Simulation summary

Ca3PtAg2 (space group Cmmm) | DFT-r2SCAN | N_3d(E_F) of Ca in states/(eV·Ca atom): 0.65 | N_5d(E_F) of Pt in states/(eV·Pt atom): 0.11 | N_4d(E_F) of Ag in states/(eV·Ag atom): 0.025
monoclinic Pt3TaMg2Sb3 (space group Cc) | DFT-r2SCAN | stiffness matrix element C11: 201 GPa | stiffness matrix element C12: 84.8 GPa | stiffness matrix element C13: 78.4 GPa | stiffness matrix element C22: 199 GPa | stiffness matrix element C23: 82.0 GPa | stiffness matrix element C33: 205 GPa
Ba3Ge2P4 (space group C2/c) | r2SCAN+rVV10 | ⟨q_Bader⟩(Ba): 1.37 e | ⟨q_Bader⟩(Ge): 0.44 e | ⟨q_Bader⟩(P): -1.24 e
rhombohedral CuHPO4 (space group R-3) | DFT-r2SCAN | first-neighbor distance r(H–O): 0.99 Å | first-neighbor distance r(P–O): 1.52 Å | first-neighbor distance r(Cu–O): 1.92 Å